Calculated properties

Rb2U2NpS6 in C2/m by r²SCAN+rVV10 => U 6d partial density of states at the Fermi level per eV per U atom 0.057, U 5f partial density of states at the Fermi level per eV per U atom 0.59, Np 6d partial density of states at the Fermi level per eV per Np atom 0.069, Np 5f partial density of states at the Fermi level per eV per Np atom 0.041, S 3p partial density of states at the Fermi level per eV per S atom 0.019
PdVTe4 in Cm, No. 8 by r²SCAN+rVV10 => Pd 4d partial density of states at the Fermi level per eV per Pd atom 0.37, V 3d partial density of states at the Fermi level per eV per V atom 0.44, Te 5s partial density of states at the Fermi level per eV per Te atom 0.018, Te 5p partial density of states at the Fermi level per eV per Te atom 0.37
ScZrRu in C2/m, No. 12 by DFT (r2SCAN) => Sc 3d partial density of states at the Fermi level per eV per Sc atom 0.99, Zr 4d partial density of states at the Fermi level per eV per Zr atom 1.20, Ru 4d partial density of states at the Fermi level per eV per Ru atom 0.39
MgAg8Au2 in C2/m, No. 12 by DFT (r2SCAN) => Ag 4d partial density of states at the Fermi level per eV per Ag atom 0.039, Au 5d partial density of states at the Fermi level per eV per Au atom 0.068
PdPt5Zn6 in P2/m by DFT (r2SCAN) => Pd 4d partial density of states at the Fermi level per eV per Pd atom 0.11, Pt 5d partial density of states at the Fermi level per eV per Pt atom 0.13, Zn 3d partial density of states at the Fermi level per eV per Zn atom 0.008
Ni8RhS8 in Fm-3m, No. 225 by DFT (r2SCAN) => Ni 3d partial density of states at the Fermi level per eV per Ni atom 0.87, Rh 4d partial density of states at the Fermi level per eV per Rh atom 0.56, S 3p partial density of states at the Fermi level per eV per S atom 0.56
MoNi6Cu in P4/mmm, No. 123 by DFT (r2SCAN) => Mo 4d partial density of states at the Fermi level per eV per Mo atom 0.57, Ni 3d partial density of states at the Fermi level per eV per Ni atom 0.70, Cu 3d partial density of states at the Fermi level per eV per Cu atom 0.28
Sc4CoRh3 in P4/mmm by DFT (r2SCAN) => Sc 3d partial density of states at the Fermi level per eV per Sc atom 0.22, Co 3d partial density of states at the Fermi level per eV per Co atom 0.18, Rh 4d partial density of states at the Fermi level per eV per Rh atom 0.19
MgPt7Ge2Bi2 in I4/mmm by DFT (r2SCAN) => Pt 5d partial density of states at the Fermi level per eV per Pt atom 0.37, Ge 4s partial density of states at the Fermi level per eV per Ge atom 0.056, Ge 4p partial density of states at the Fermi level per eV per Ge atom 0.36, Bi 6s partial density of states at the Fermi level per eV per Bi atom 0.052, Bi 6p partial density of states at the Fermi level per eV per Bi atom 0.43
Ca2Pd3Ga4 in Cmce, No. 64 by DFT (r2SCAN) => Ca 3d partial density of states at the Fermi level per eV per Ca atom 0.38, Pd 4d partial density of states at the Fermi level per eV per Pd atom 0.24, Ga 4s partial density of states at the Fermi level per eV per Ga atom 0.060, Ga 4p partial density of states at the Fermi level per eV per Ga atom 0.49
Ni2Cu8Zn in C2/m, No. 12 by DFT (r2SCAN) => Ni 3d partial density of states at the Fermi level per eV per Ni atom 0.74, Cu 3d partial density of states at the Fermi level per eV per Cu atom 0.11, Zn 3d partial density of states at the Fermi level per eV per Zn atom 0.011
PdAu6Al2 in C2/m, No. 12 by DFT (r2SCAN) => Pd 4d partial density of states at the Fermi level per eV per Pd atom 0.20, Au 5d partial density of states at the Fermi level per eV per Au atom 0.083, Al 3p partial density of states at the Fermi level per eV per Al atom 0.34